Computed values

Ag₃In₂BiO₆ in C2/m
functional: revPBE+D3(BJ)
remark: doubtful: the cell and its end members may not have kept one structure
ΔE_mix vs. R-3m AgInO₂ and R-3m AgBiO₂: -9.046 meV/atom